First-principles data

| Compound | Space group | Case | experiment | Functional | Remark | Result |
|---|---|---|---|---|---|---|
| MnZnS₂ (110) | P4/mmm, #123 | 9.8 Å thick film | - | DFT-LDA | - | density of states within about 0.2 eV of the Fermi level 0.446 states/eV per atom; spin polarisation near the Fermi level -31.11 %; largest spin moment on one atom 3.721 μB |
| ordered Ga₀.₇₅Al₀.₂₅P₀.₂₅As₀.₇₅ | P1, #1 | Si_{Al} defect, 1-in-4 replacement | - | GGA-PBE | - | lattice constant a 4.016 Å; lattice constant b 6.978 Å; lattice constant c 6.975 Å; mean distance from the doped site to its 4 nearest neighbours 2.386 Å; change in volume per atom 0.464 % |
| TiSnSe₄ | C2/m, #12 | two-dimensional crystal, layer count 1 | - | PBE+D3(BJ) | - | work function 5.6 eV |
| Sn2SeS3 | P-3m1 | sheet, 2 layers | - | PBE0@PBE | - | calculated smallest direct gap 2.655 eV |
| InGa₂P₂As | P3m1, #156 | Se_{P} defect (next to 3 Ga and 1 In), 1-in-8 replacement | - | GGA-PBE | doubtful: it includes the strain energy of another functional's geometry | substitution energy 0.2 eV |
| HfSiO₄ | Cmmm, #65 | Zr_{Hf} defect, 1-in-4 replacement | undoped HfSiO4 (amorphous): band gap = 6.0 eV | PBE0@PBE | - | calculated widest gap near the Fermi level 4.376 eV; calculated gap between filled and empty levels 4.376 eV |
| MgCaCl4 | P2/m | sheet, 2 layers | - | HSE06@PBE | - | ionization energy 9.1 eV |
| ZrGe (001) | Fm3̄m, #225 | 10.8 Å thick film | - | GGA-PBEsol | - | work function 4.4 eV |
| ordered In₀.₂₅Al₀.₇₅Sb | Pmm2, #25 | - | - | GGA-PBE | - | shear modulus (Hill average) 26.29 GPa; Young's modulus (Hill average) 66.28 GPa; Poisson's ratio (Hill average) 0.261; Vickers hardness (empirical estimate) 3.969 GPa; longitudinal speed of sound in a polycrystal 4.258 km/s; transverse speed of sound in a polycrystal 2.423 km/s |
| W₂MoS₃Se₃ | Cm, #8 | - | - | r²SCAN+rVV10 | doubtful: it includes the strain energy of another functional's geometry | energy of formation -0.8 eV/atom |
| AgFeAs (001) | P4/nmm, #129 | 18.3 Å thick film | - | DFT-LDA | doubtful | density of states within about 0.2 eV of the Fermi level 0.459 states/eV per atom |
| 1T-TiSe₂ | - | two-dimensional crystal, 2 layers thick | - | optB88-vdW | - | density of states within about 0.2 eV of the Fermi level 0.245 states/eV per atom |